Simulation summary

HSE06 predicts that wurtzite Al0.75Sc0.25N with Ga on 8.33% of the cation sites (stress-free, one quasi-random Al32Sc12Ga4N48 cell) has a static permittivity perpendicular to c (at fixed strain) of 9.03 and a static permittivity along c (at fixed strain) of 11.84. r2SCAN+rVV10 predicts that wurtzite GaN with La on 8.33% of the cation sites ((0001) film at -3% biaxial strain, one quasi-random Ga44La4N48 cell) (remark: not checked against measurements) has a static permittivity perpendicular to c (at fixed strain) of 10.52 and a static permittivity along c (at fixed strain) of 12.11.